First-principles data

Crystal & System & Method & Remark & ⁷¹Ga quadrupole coupling C_Q (eQV_zz/h) [MHz] \\
\hline
amorphous Ga-Zn oxide (Ga:Zn = 5:1) & Ga atom (bonded to 5 O; to 4 O without the defect; 2.35 Å from the defect) at interstitial H (charge +1; as a hydroxyl; nearest metals Ga at 2.3 Å, Ga at 2.4 Å, Ga at 2.7 Å, Ga at 2.9 Å and Ga at 3.1 Å) & LAK on r2SCAN geometries & such values missed their lab check; a learned potential made the glass & -10.0 \\
amorphous In-Ga-Zn oxide (In:Ga:Zn = 1:4:1) & Ga atom (bonded to 4 O; 3.24 Å from the defect) at an O vacancy holding two H (charge +2; as one H on metal and a hydroxyl; the missing O was bonded to 3 Ga and 1 Zn; nearest metals Ga at 1.8 Å, Ga at 2.0 Å, Ga at 2.4 Å, Zn at 2.7 Å and Ga at 3.5 Å) & HSE06 on r2SCAN geometries & such values missed their lab check; a learned potential made the glass & 9.4 \\